binary-encounter-Bethe (BEB) theory on Hartree-Fock orbitals with an ωB97M-V threshold predicts that gaseous SnCl3(OEt) (name: trichloro(ethoxo)tin) (remark: this method missed its lab check) has a maximum total ionisation cross section by electron impact of 18.2 Å².

binary-encounter-Bethe (BEB) theory on G0W0 levels//ωB97X-D3(BJ) predicts that gaseous C2F6 (name: hexafluoroethane) (remark: this method missed its lab check) has a maximum total ionisation cross section by electron impact of 9.59 Å².

binary-encounter-Bethe (BEB) theory on G0W0 levels//ωB97X-D3(BJ) predicts that gaseous AlCl2(NMe2) (name: dichloro(dimethylamido)aluminium) (remark: this method missed its lab check) has a maximum total ionisation cross section by electron impact of 17.6 Å².

binary-encounter-Bethe (BEB) theory on G0W0 levels//ωB97X-D3(BJ) predicts that gaseous ZrH(NHMe)3 (name: hydridotris(methylamido)zirconium) (remark: not checked against measurements) has a maximum total ionisation cross section by electron impact of 23.3 Å² and an electron energy at the ionization cross section maximum of 72 eV.

binary-encounter-Bethe (BEB) theory on G0W0 levels//ωB97X-D3(BJ) predicts that gaseous B(CH2Ph)Cl2 (name: (benzyl)dichloroborane) (remark: this method missed its lab check) has a maximum total ionisation cross section by electron impact of 25.1 Å².

binary-encounter-Bethe (BEB) theory on Hartree-Fock orbitals with an ωB97M-V threshold predicts that gaseous GaF2I (name: difluoroiodogallium) (remark: this method missed its lab check) has a maximum total ionisation cross section by electron impact of 8.62 Å².

binary-encounter-Bethe (BEB) theory on Hartree-Fock orbitals with an ωB97M-V threshold gives gaseous SeO2 (name: selenium dioxide) (remark: this method missed its lab check) a maximum total ionisation cross section by electron impact of 5.82 Å².